DFT results

Within PBEsol on HSE06 geometries, Al on Hf's site next to Sc on Hf's site in HfO2 (space group Pca21) (charge -1, spin 1/2, about C1 symmetry, nucleus: O with 1 Al at 1.99 Å and 2 Hf at 2.05 to 2.17 Å, 2.32 Å from the atom with the most spin) (remark: this charge is never the stable one; the electron may be partly the host's own) is found to have an isotropic part of the ¹⁷O hyperfine tensor of -31.7 MHz, a ¹⁷O dipolar hyperfine coupling T (A∥ = a_iso + 2T) of -38.6 MHz, a ¹⁷O quadrupolar coupling constant CQ of -2.97 MHz and a site spin magnetisation (Voronoi-cell integration) of 0.246 electrons. Within DFT-PBEsol, the band of the Si-O stretch of O bonded to Mg and Si (the higher in wavenumber of 2 such; one mode per cell) at the reacting site before the step Mg-O-H* + HfCl4 → Mg-O-HfCl3* + HCl (earlier: MgCp2 binds at O-H and loses Cp as CpH, then H2O replaces the grafted group's Cp with OH, releasing CpH) on hydroxylated α-cristobalite SiO₂(101) (single silanols, 4.9 OH/nm²) (1.6 nm² surface cell) (remark: not checked against measurements; other bonds also changed, which the equation doesn't show) is found to have an absolute IR intensity A per cell (E-field perpendicular to the surface) of 270 km/mol.